First-principles data

| Crystal | Space group | System | Functional | Result |
|---|---|---|---|---|
| LiMgPdSn | F-43m, cubic | In_Mg center, 12.5% In substitution | WC | DOS near EF (about ±0.4 eV) 0.251 states/eV per atom |
| Ti3RuPd4 | P4/mmm | (110) surface, 6.7 Å film | DFT-r2SCAN | mean nearest-neighbour (NN) spacing 2.584 Å; vertical distance between the film's topmost and bottommost nuclei 4.470 Å; minimum interatomic distance 2.514 Å |